Simulation summary

- Ag4SbSe (P4/mmm): DFT (r2SCAN) absorption of a small sphere in water (400 to 700 nm) 17 μm²/μm³, absorption of a small sphere in water (700 to 1350 nm) 10 μm²/μm³
- LiSrMoF6 (P312): r2SCAN+U elastic constant (C11) 81.5 GPa, elastic constant (C12) 44.6 GPa, elastic constant (C13) 47.9 GPa, elastic constant (C33) 76.3 GPa, elastic constant (C44) 35.8 GPa, elastic constant (C15) 11.4 GPa